Calculated properties

PBEsol gives ZrTi₂Pd₅ [Imm2, no. 44] (remark: doubtful: the cell and its end members may not have kept one structure) a mixing energy relative to Ti₃Pd₅ and Zr₃Pd₅ in the P4/mmm structure of 11.83 meV atom⁻¹.